DFT results

Task: estimate the DFT (r2SCAN) result for a (100) slab of Rb5H3Cl2 (#12) (t_film = 12.5 Å).
Answer: surface formation energy 0.30 J/m2

Q: What does PBEsol+SOC give for Fe substituting for Sc in YScO3 (Pnma) (25% Fe) (remark: doubtful: the run may have ended in a false, metastable or unconverged electronic or spin state)?
A: The total spin moment per cell is 1.001 μB, the maximum local spin moment is 0.994 μB and the magnitude of the largest atomic orbital magnetic moment is 0.114 μB.